Within HSE06, the (1 1 0) face of tetragonal PtSrAs (I4_1md, #109) (13.6 Å thick layer) (remark: doubtful: it includes the strain energy of another functional's geometry) is found to have an E_surf of 0.78 J/m².
The (100) surface of K2CuVS4 (Fddd) (5.3 Å film) was studied in PBEsol, where its E_surf equals 0.93 J/m².
Within optB86b-vdW, the (110) surface of YPdNiIn (F-43m) (9.3 Å film) is found to have an E_vac − E_F of 3.56 eV.
tetragonal Ga4N3P (I-42m, #121) was studied in r²SCAN, where its a-axis length equals 4.764 Å and its c-axis length equals 9.401 Å.
Within OFR2, TlIO4 (I41/a) is found to have a computed E_g^dir of 2.655 eV.
A Mo dopant on a Ru site (8-fold site) in tetragonal CoRu3V4 (P4/mmm, #123) (substituted fraction x = 1/12) was studied in PBEsol, where its density of states within about 0.4 eV of the Fermi energy equals 1.276 states/eV per atom, its spin polarization around the Fermi energy equals -0.09 %, its total spin magnetic moment of the cell equals 6.931 μ_B and its max. atomic spin moment m_s equals 0.990 μ_B.
Nb3Au2 (I4/mmm) was studied in PBEsol, where its density of states within about 0.4 eV of the Fermi energy equals 0.640 states/eV per atom.
Within r²SCAN, a neutral P-site vacancy in orthorhombic Hf3P (Cmcm, #63) (Hf-rich limit, 24-atom supercell) is found to have an energy of formation of 1.37 eV.
A Sc dopant on a Sr site (site 1 of 2) in monoclinic Sr6S5Se (C2/m, #12) (substituted fraction x = 1/24) was studied in SevenNet-l3i5 (machine-learned potential), where its substitution energy E_sub equals 0.84 eV.
Within LDA, a Sb dopant on a Sn site in hexagonal SnCrO2 (P6_3/mmc, #194) (substituted fraction x = 1/8) is found to have a density of states within about 0.4 eV of the Fermi energy of 0.199 states/eV per atom, a spin polarization around the Fermi energy of 43.97 %, a total spin magnetic moment of the cell of 23.61 μ_B and a max. atomic spin moment m_s of 2.830 μ_B.
The (1 0 0) face of monoclinic Sn2Ga2In3 (C2/m, #12) (10.2 Å thick layer) was studied in r²SCAN, where its average nearest-neighbour interatomic distance equals 2.954 Å, its film thickness t from the outermost nuclear positions equals 9.103 Å and its shortest interatomic distance equals 2.718 Å.
Within HSE06, tetragonal Sn2PdRuTa2 (I-42d, #122) is found to have a computed bandgap energy of 1.13 eV.